Calculated properties

Crystal & Functional & Result \\
\hline
MeNHSiF3 precursor at a temperature of 200 °C & B3LYP-D3(BJ) & reaction energy E$_{rxn}$ on the oxide substrate -0.60 eV \\
methyldichloroborane at a temperature of 100 °C & B3LYP-D3(BJ) & reaction energy E$_{rxn}$ on the oxide substrate -0.65 eV \\
tris(dimethylamino)methoxysilane at 200 °C & PySCF (B3LYP, small basis) & reaction energy E$_{rxn}$ on the oxide substrate -0.75 eV; common logarithm of the selectivity for the oxide surface 9.68; log₁₀ of the slower surface's fractional coverage θ$_{slow}$ -9.20 \\
BCl$_{3}$ at T = 200 °C & PySCF (B3LYP, small basis) & reaction energy E$_{rxn}$ on the oxide substrate -0.56 eV; common logarithm of the selectivity for the oxide surface -2.90; log10 hole-coating exposure (Pa·s) 3.21 \\